DFT results

r2SCAN+rVV10 gives F<sub>2</sub> on the clean Ti-terminated TiN(111) surface (coverage 1.08 per nm², reacted: split into 2 × F (on Ti), 1 F-F bond opened) (remark: the slab's magnetism is unchecked; the slab's magnetism is probably much exaggerated) a summed Bader charge over the original adsorbate atoms of -1.65 e, a ΔΦ<sub>ads</sub> of -0.10 eV and an adsorbate magnetic moment, Hirshfeld spin analysis, magnitude of 0.06 μ_B.